Simulation summary

When Hg on the Hf site (HgHf) in monoclinic HfO2 (net spin 0 μB at charge +2 and 1 μB at charge +1) is calculated with HSE06 hybrid DFT (remark: such values missed their lab check), the relaxation energy in charge state +2, from the equilibrium geometry of charge state +1 is 1.05 eV, the Huang–Rhys S of the final charge state +2 after a vertical transition at the geometry of charge state +1 is 34, the effective phonon energy ħΩ in charge state +2, along the +2/+1 configuration coordinate is 25 meV, the relaxation energy in charge state +1, from the equilibrium geometry of charge state +2 is 1.21 eV, the Huang–Rhys S of the final charge state +1 after a vertical transition at the geometry of charge state +2 is 42 and the effective phonon energy ħΩ in charge state +1, along the +2/+1 configuration coordinate is 24 meV.